Calculated properties

| compound | symmetry | case | functional | remark | result |
|---|---|---|---|---|---|
| Ta4AuC2As | P-6m2 | Sb substituting for As, 1 in 4 | r²SCAN | - | substitution energy 1.8 eV |
| Bi<sub>2</sub>Sb<sub>4</sub>Se<sub>3</sub>Te<sub>6</sub> | #156 | Ti on the Bi site (Ti<sub>Bi</sub>) (next to 6 Te), 1 in 6 | r2SCAN+D3(BJ) | doubtful | substitution energy -1.2 eV |
| Hg<sub>7</sub>Se<sub>2</sub>Te<sub>5</sub> | #1 | vanadium on the Hg site (site 5 of 7), 1 in 14 | MACE-MPA-0 (machine-learned potential) | - | substitution energy 0.4 eV |
| Sn<sub>3</sub>Ba<sub>4</sub>TeS<sub>12</sub> | #6 | - | HSEsol | doubtful: the result may have an error that comes from the set-up or the analysis | reflectance at 589 nm 28.85 %; refractive index at 589 nm 3.318; extinction coefficient at 589 nm 0.095 |
| TiMoC | R3m | (11-20) surface, 9.1 Å film | HSE | doubtful: the cells may differ in a second way, such as a distortion that only some of them made, so their differences needn't come from the stated change | density of states within about 0.2 eV of the Fermi level 0.448 states/eV per atom |
| Al<sub>3</sub>GaPt<sub>4</sub>Sr<sub>2</sub> | #115 | neutral Al vacancy (V<sub>Al</sub>) (5-fold site), 30-atom cell | HSE | - | density of states within about 0.4 eV of the Fermi level 0.378 states/eV per atom |
| alpha-Y2Si2O7 | P-1 | neutral O vacancy (site 2 of 14), 44-atom cell, from the pure elements | r2SCAN+rVV10 | doubtful: it includes the strain energy of another functional's geometry | formation energy 6.1 eV |
| GaZnRh<sub>4</sub>Sc<sub>2</sub> | #123 | neutral Zn-on-Rh antisite (Zn<sub>Rh</sub>), 32-atom cell, from the pure elements | r²SCAN | - | formation energy 1.4 eV |